DFT results

Within MVS, La2NiVO6 (R-3) is found to have a net moment of 0.10 μB per atom. Cd2FeHgTe4 (Pmm2, #25) (+2.25% [010] uniaxial strain, lateral dimensions fixed) was studied in HISS, where its net moment equals 0.00 μB per atom. Within WC, LuCo5 (P6/mmm) is found to have a net moment of 1.18 μB per atom. Within r2SCAN, KMn2S2 (I4/mmm, #139) (remark: doubtful) is found to have a net moment of 0.94 μB per atom.